{"formula": "SiO₂ (amorphous, surface OH: 4.1 nm⁻²)", "case": "band of the rock of CH2 bonded to C and Si (mixed with the rock of CH2 bonded to two C; one mode per cell) at the reacting site after the step O-H* + O-Si(nPr)Cl2* → (O)2Si(nPr)Cl* + HCl (earlier: Si(nPr)Cl3 binds at O-H and loses Cl as HCl), 1.5 nm² supercell", "xc": "r²SCAN+rVV10", "remark": "not checked against measurements; one small patch, and a learned potential made the glass; the product may have lower forms; less sure, as it couples to atoms that were held", "out-of-plane IR intensity per cell [km/mol]": 5.7}